Within PBEsol, Cl_1 on monolayer MoTe2 (remark: not checked against measurements) is found to have a ΔE_ads from the free atom (negative = exothermic) of -1.569 eV. a single Bi adatom on W(211) was studied in r2SCAN+rVV10 (remark: this method missed its lab check on metal adatoms; the program warned about an electronic state; the slab's magnetism may be an artefact), where its ΔE_ads from the free atom (negative = exothermic) equals -4.854 eV. Within PBEsol, a single N adatom on Au(100) (remark: not checked against measurements) is found to have a ΔE_ads from the free atom (negative = exothermic) of -2.887 eV. a single Co adatom on two layers of pseudomorphic Nb on Ta(110) was studied in PBEsol (remark: the same calculation in r2SCAN+rVV10 missed its lab check on metal adatoms; functionals disagree on its spin; the added element's arrangement is assumed), where its ΔE_ads from the free atom (negative = exothermic) equals -5.101 eV. Within r2SCAN+rVV10, a N monomer on Ru(10-10) (remark: not checked against measurements; the slab's magnetism may be an artefact) is found to have a ΔE_ads from the free atom (negative = exothermic) of -5.566 eV. Within r2SCAN+rVV10, a single Ga adatom on 4H-SiC(0001), with one H on each top Si atom (remark: this method missed its lab check on metal adatoms; may depend on the cell and k-mesh) is found to have a ΔE_ads from the free atom (negative = exothermic) of -0.335 eV. Within PBEsol, a single Co adatom on Cu(111) with 0.25 ML Sb substituted into the top layer (remark: the same calculation in r2SCAN+rVV10 missed its lab check on metal adatoms; the added element's arrangement is assumed) is found to have a ΔE_ads from the free atom (negative = exothermic) of -3.222 eV. Within PBEsol, a Zn monomer on Mg(0001) (remark: the same calculation in r2SCAN+rVV10 missed its lab check on metal adatoms) is found to have a ΔE_ads from the free atom (negative = exothermic) of -0.630 eV. Within rev-vdW-DF2, a single Ga adatom on clean MgO(100) (remark: the same calculation in r2SCAN+rVV10 missed its lab check on metal adatoms) is found to have a ΔE_ads from the free atom (negative = exothermic) of -0.851 eV. a Pt monomer on Nb(100) was studied in r2SCAN+rVV10 (remark: this method missed its lab check on metal adatoms), where its ΔE_ads from the free atom (negative = exothermic) equals -7.657 eV. Within PBEsol, single-atom Ti on monolayer h-BN (remark: the same calculation in r2SCAN+rVV10 missed its lab check on metal adatoms) is found to have a ΔE_ads from the free atom (negative = exothermic) of -1.124 eV. a single Mn adatom on bare GaAs(110) was studied in r2SCAN+rVV10 (remark: this method missed its lab check on metal adatoms), where its ΔE_ads from the free atom (negative = exothermic) equals -2.333 eV. Within r2SCAN+rVV10, one Ni adatom on the Ti(0001) surface biaxially compressed by 1.5% (remark: this method missed its lab check on metal adatoms) is found to have a ΔE_ads from the free atom (negative = exothermic) of -4.507 eV.